| Compound | Space group | Functional | Remark | Formation energy from the elements [eV atom⁻¹] |
|---|---|---|---|---|
| tetragonal intermetallic Ti4WNi3 | No. 123 | r2SCAN+rVV10 | - | -0.25 |
| tetragonal intermetallic Ti3MoWAl | No. 139 | vdW-DF-C09 | doubtful: it includes the strain energy of another functional's geometry | -0.20 |
| Ru6Ge2Si | P-6 | MACE-MPA-0 (machine-learned potential) | - | -0.06 |
| WAg2Cu | P4/mmm | HSE06 | doubtful: it includes the strain energy of another functional's geometry | 0.51 |